r2SCAN gives BP (F-43m) at a substitutional Ge doping level of 6.7×10²⁰ cm⁻³ (P-site dopant fraction x = 1.56%) (periodic arrangement of neutral dopant atoms, cell size and shape as in the undoped r2SCAN bulk) (remark: not checked against measurements) a mean linear strain ε_lin if the fixed-cell constraint were released of 0.078 %, a linear lattice strain per unit dopant concentration of 1.17 Å3 and a calculated bandgap shift caused solely by the dopants' lattice strain of 0.003 eV.

r2SCAN gives InSb (F-43m) at a substitutional C doping level of 4.5×10²⁰ cm⁻³ (In-site dopant fraction x = 3.12%) (periodically arranged neutral dopants, cell fixed to the undoped r2SCAN+rVV10 one) (remark: not checked against measurements) a mean linear strain ε_lin if the fixed-cell constraint were released of -0.581 %, a linear lattice strain per unit dopant concentration of -12.89 Å3 and a calculated bandgap shift caused solely by the dopants' lattice strain of 0.106 eV.

r2SCAN predicts that Si-doped AlAs (F-43m, 6.25% of As sites substituted, 1.4×10²¹ cm⁻³) (periodic arrangement of neutral dopant atoms, cell size and shape as in the undoped r2SCAN bulk) (remark: not checked against measurements) has a mean linear strain ε_lin if the fixed-cell constraint were released of 0.073 %, a linear lattice strain per unit dopant concentration of 0.54 Å3 and a calculated bandgap shift caused solely by the dopants' lattice strain of 0.003 eV.

r2SCAN gives Si3Ge (P-4m2) doped with magnesium to 7.5×10²⁰ cm⁻³ (6.25% of the germanium sites) (neutral dopants arranged periodically in an ordered alloy, cell fixed to the undoped r2SCAN cell) (remark: not checked against measurements) a mean linear strain ε_lin if the fixed-cell constraint were released of 0.235 %, a (c − c₀)/c₀ expected on cell optimisation of 0.641 %, a linear strain transverse to c on releasing the cell constraint of 0.032 %, a linear lattice strain per unit dopant concentration of 3.12 Å3 and a calculated bandgap shift caused solely by the dopants' lattice strain of -0.015 eV.

r2SCAN gives SiGe (F-43m) at a substitutional Zn doping level of 7.3×10²⁰ cm⁻³ (Si-site dopant fraction x = 3.12%) (neutral dopants arranged periodically in an ordered alloy, cell fixed to the undoped r2SCAN cell) (remark: not checked against measurements) a mean linear strain ε_lin if the fixed-cell constraint were released of 0.042 %, a linear lattice strain per unit dopant concentration of 0.57 Å3 and a calculated bandgap shift caused solely by the dopants' lattice strain of 0.002 eV.

r2SCAN gives Cl-doped ZnSe (F-43m, 6.25% of Se sites substituted, 1.4×10²¹ cm⁻³) (periodic arrangement of neutral dopant atoms, cell size and shape as in the undoped r2SCAN bulk) (remark: not checked against measurements; rough, as the carriers share unlike valleys) a mean linear strain ε_lin if the fixed-cell constraint were released of 0.508 %, a linear lattice strain per unit dopant concentration of 3.69 Å3 and a calculated bandgap shift caused solely by the dopants' lattice strain of -0.065 eV.

r2SCAN predicts that CdTe (F-43m) at a substitutional As doping level of 2.3×10²⁰ cm⁻³ (Te-site dopant fraction x = 1.56%) (periodically arranged neutral dopants, cell fixed to the undoped r2SCAN+rVV10 one) (remark: not checked against measurements) has a mean linear strain ε_lin if the fixed-cell constraint were released of -0.125 %, a linear lattice strain per unit dopant concentration of -5.53 Å3 and a calculated bandgap shift caused solely by the dopants' lattice strain of 0.012 eV.

r2SCAN predicts that GaAs (F-43m) at a substitutional Sc doping level of 6.9×10²⁰ cm⁻³ (Ga-site dopant fraction x = 3.12%) (periodic arrangement of neutral dopant atoms, cell size and shape as in the undoped r2SCAN bulk) has a mean linear strain ε_lin if the fixed-cell constraint were released of 0.284 % and a linear lattice strain per unit dopant concentration of 4.13 Å3.

r2SCAN predicts that InAs (F-43m) at a substitutional Hf doping level of 5.6×10²⁰ cm⁻³ (In-site dopant fraction x = 3.12%) (periodically arranged neutral dopants, cell fixed to the undoped r2SCAN+rVV10 one) (remark: not checked against measurements; rough, as the carriers share unlike valleys) has a mean linear strain ε_lin if the fixed-cell constraint were released of 0.118 %, a linear lattice strain per unit dopant concentration of 2.13 Å3 and a calculated bandgap shift caused solely by the dopants' lattice strain of -0.019 eV.

r2SCAN predicts that AlAs (F-43m) at a substitutional Si doping level of 3.4×10²⁰ cm⁻³ (Al-site dopant fraction x = 1.56%) (periodic arrangement of neutral dopant atoms, cell size and shape as in the undoped r2SCAN bulk) (remark: not checked against measurements) has a mean linear strain ε_lin if the fixed-cell constraint were released of -0.068 %, a linear lattice strain per unit dopant concentration of -1.99 Å3 and a calculated bandgap shift caused solely by the dopants' lattice strain of -0.003 eV.

r2SCAN gives In-site-doped InGaZnO4 (R3m, Ta/(Ta + In) = 4 at.%, N_Ta = 4.9×10²⁰ cm⁻³) (Ga and Zn ordered into distinct layers, neutral dopants in a periodic supercell, r2SCAN lattice constants of the pristine crystal) (remark: not checked against measurements) a mean linear strain ε_lin if the fixed-cell constraint were released of 0.132 %, a (c − c₀)/c₀ expected on cell optimisation of 0.227 %, a linear strain transverse to c on releasing the cell constraint of 0.085 %, a linear lattice strain per unit dopant concentration of 2.70 Å3 and a calculated bandgap shift caused solely by the dopants' lattice strain of -0.018 eV.

r2SCAN+rVV10 gives Cl_Se-substituted γ-InSe (R3m) at an Cl fraction of 3.12% on the Se site, 5.3×10²⁰ cm⁻³ (bulk layered crystal, periodic array of neutral dopants, site beside 3 In (in its layer's upper half, along z), at the undoped r2SCAN+rVV10 lattice) (remark: not checked against measurements; rough, as the carriers share unlike valleys) a mean linear strain ε_lin if the fixed-cell constraint were released of 0.054 %, a (c − c₀)/c₀ expected on cell optimisation of -0.145 %, a linear strain transverse to c on releasing the cell constraint of 0.153 %, a linear lattice strain per unit dopant concentration of 1.01 Å3 and a calculated bandgap shift caused solely by the dopants' lattice strain of -0.031 eV.